At the r2SCAN+rVV10 level, the calcium platinum gold nitride Ca2PtAuN (P4/mmm, #123) shows a calculated band gap of 0.00 eV. At the DFT (r2SCAN) level, intermetallic La2InSn3Al4 (Amm2, #38) (remark: doubtful: it relaxed to a cell whose proportions differ from the given one's by over 8%) shows a volume of 24.9 Å3/atom.